| formula | system | method | remark | result |
|---|---|---|---|---|
| HCOOH adsorbed on fluorinated monoclinic HfO2(-111), with 18.3 F per nm² | coverage 0.76 per nm², intact | r2SCAN+rVV10 | not checked against measurements; the surface is metastable, as it has a lower form; a bond of the surface opens | adsorption energy (negative if bound) -1.29 eV |
| Ru(PhEt)(chd) adsorbed on Ru(0001) precovered with 1.3 PhEt per nm² | 1.59 nm² cell, PhEt: ethylbenzene, chd: 1,3-cyclohexadiene | RPBE//rev-vdW-DF2 | the same calculation in rev-vdW-DF2 missed its lab check on clean surfaces | adsorption energy (negative if bound) 1.14 eV; change in adsorption energy from the clean surface (positive if weaker) 0.75 eV |